Computed values

[rev-vdW-DF2//r2SCAN+rVV10] amorphous SiO2 with 4.1 OH per nm², reaction O-H* + O-Ta(NtBu)(NMe2)2* → (O)2Ta(NtBu)(NMe2)* + HNMe2 (later ligand exchange; following O-H* + Ta(NtBu)(NMe2)3 → O-Ta(NtBu)(NMe2)2* + HNMe2; the grafted Ta is bonded to one O of the surface), 1.45 nm² cell (remark: r2SCAN+rVV10 missed its lab check on barriers; may be largely strain; one patch of a glass that a learned potential made): activation energy = 0.36 eV, transition-state energy relative to the adsorbed products = 0.74 eV, overall barrier height including desorption, max(Ej − Ei) over all states i and later states j = 0.79 eV
[HSE06-D3(BJ)//r2SCAN+rVV10] Ge(111) surface with each topmost Ge atom bonded to one H atom, etch step (*Ge)2Ge(OH)2 + HF(g) → (*Ge)GeF(OH)2 + *GeH (HF breaking the Ge-Ge back bond; once the site has reacted with 1 H2O), in-plane cell area of 1.25 nm² (remark: r2SCAN+rVV10 missed its lab check on barriers; a higher saddle may lie on the way): intrinsic activation barrier (referenced to the adsorbed reactants) = 1.96 eV, TS energy relative to isolated reactants = 1.38 eV, backward barrier = 1.34 eV
[RPBE//r2SCAN+rVV10] otherwise clean Si(001)-2×1 with its in-plane lattice constant strained by +3.0%, reaction PH2* → PH* + H* (decomposition of an adsorbed fragment; the group's H moves to a surface Si atom that is two bonds from its site, and its P atom bonds to a surface Si atom that is two bonds from its site) at the two atoms of one dimer (Si-PH2 and Si-H), surface supercell of 2.51 nm² (remark: r2SCAN+rVV10 missed its lab check on barriers; a bare dimer is flat rather than buckled in some state; a spin crossing wasn't calculated; its electronic state is in doubt; on this stretched face a flat dimer may be lower): reaction barrier, largest energy increase from a minimum to a saddle = 1.15 eV
[r2SCAN+rVV10] β-Si₃N₄ (0001) surface with NH₂ and NH densities of 6.0 and 6.0 nm⁻², respectively, reaction N-H* + Sb(OEt)3 → N-Sb(OEt)2* + EtOH (first ligand exchange), surface supercell of 1.50 nm² (remark: this method missed its lab check on barriers): transition-state energy relative to the adsorbed state = 0.84 eV, ETS relative to separated reactants = -0.17 eV, barrier for the back reaction of the adsorbed products = 0.70 eV, energetic span δE, max(Ej − Ei) with state j after state i, desorption included = 0.84 eV